crystal & space group & method & result \\
\hline
calcium phosphide (Ca₃P₂) & C2/m & r2SCAN+rVV10 & r.m.s. amplitude of vibration of calcium parallel to the a axis at 298 K 0.115 angstrom; rms displacement of Ca along the b axis at 298 K 0.106 angstrom; u_rms,∥c(Ca, 298 K) 0.107 angstrom; r.m.s. amplitude of vibration of phosphorus parallel to the a axis at 298 K 0.115 angstrom; rms displacement of P along the b axis at 298 K 0.097 angstrom; u_rms,∥c(P, 298 K) 0.106 angstrom \\
EuMoO₄F & P2₁/c & r²SCAN & r.m.s. amplitude of vibration of oxygen parallel to the a axis at 298 K 0.113 angstrom; rms displacement of O along the b axis at 298 K 0.107 angstrom; u_rms,∥c(O, 298 K) 0.110 angstrom; r.m.s. amplitude of vibration of fluorine parallel to the a axis at 298 K 0.118 angstrom; rms displacement of F along the b axis at 298 K 0.102 angstrom; u_rms,∥c(F, 298 K) 0.102 angstrom \\
CuAlGeTe4 & I-4 & r2SCAN+rVV10 & u_rms,∥c(Cu, 298 K) 0.132 angstrom; rms thermal displacement of Cu atoms normal to the c axis at 298 K 0.127 angstrom; u_rms,∥c(Al, 298 K) 0.109 angstrom; rms thermal displacement of Al atoms normal to the c axis at 298 K 0.117 angstrom; u_rms,∥c(Ge, 298 K) 0.106 angstrom; rms thermal displacement of Ge atoms normal to the c axis at 298 K 0.105 angstrom \\
Ba₂Cu₂AlF₁₂ & P-1 & r²SCAN & r.m.s. amplitude of vibration of barium parallel to the a axis at 298 K 0.111 angstrom; rms displacement of Ba along the b axis at 298 K 0.090 angstrom; u_rms,∥c(Ba, 298 K) 0.100 angstrom; r.m.s. amplitude of vibration of copper parallel to the a axis at 298 K 0.087 angstrom; rms displacement of Cu along the b axis at 298 K 0.081 angstrom; u_rms,∥c(Cu, 298 K) 0.082 angstrom \\
monoclinic sodium antimony disulfide & - & r²SCAN & r.m.s. amplitude of vibration of sulfur parallel to the a axis at 298 K 0.125 angstrom; rms displacement of S along the b axis at 298 K 0.152 angstrom; u_rms,∥c(S, 298 K) 0.115 angstrom \\
SrMnAsF & P4/nmm & r²SCAN & u_rms,∥c(F, 298 K) 0.105 angstrom; rms thermal displacement of F atoms normal to the c axis at 298 K 0.099 angstrom \\
fergusonite dysprosium niobate & - & r²SCAN & r.m.s. amplitude of vibration of dysprosium parallel to the a axis at 298 K 0.065 angstrom; rms displacement of Dy along the b axis at 298 K 0.064 angstrom; u_rms,∥c(Dy, 298 K) 0.067 angstrom; r.m.s. amplitude of vibration of niobium parallel to the a axis at 298 K 0.062 angstrom; rms displacement of Nb along the b axis at 298 K 0.068 angstrom; u_rms,∥c(Nb, 298 K) 0.058 angstrom \\
CaMgVO₄F & C2/c & r²SCAN & r.m.s. amplitude of vibration of calcium parallel to the a axis at 298 K 0.116 angstrom; rms displacement of Ca along the b axis at 298 K 0.078 angstrom; u_rms,∥c(Ca, 298 K) 0.172 angstrom; r.m.s. amplitude of vibration of magnesium parallel to the a axis at 298 K 0.082 angstrom; rms displacement of Mg along the b axis at 298 K 0.082 angstrom; u_rms,∥c(Mg, 298 K) 0.081 angstrom \\